Compound, Symmetry, Case, Theory, In-P bond length (most elongated bond of this type) under a tensile strain of 27.5% [Å], In-P bond length (most elongated bond of this type) under a tensile strain of 28.1% [Å]
hexagonal InP, P63mc, "wurtzite structure, in tension along [2-1-10], other stresses relaxed", r²SCAN, 2.827, 2.822